With PBEsol ΔSCF on r2SCAN geometries, we obtain for a complex of a F-for-O substitution and H at an interstitial site in C-type scandium oxide (charge 0, atom: Sc with 1 H at 1.97 Å, 5 O at 2.05 to 2.20 Å and 1 F at 2.47 Å, 2.0 Å from the defect) (remark: such values missed their lab check, which had only other elements) a ΔEB(Sc 2p) relative to the same site in the perfect lattice of -0.28 eV and a Sc 2p core-level binding energy shift relative to the average over Sc sites in the perfect crystal of -0.30 eV.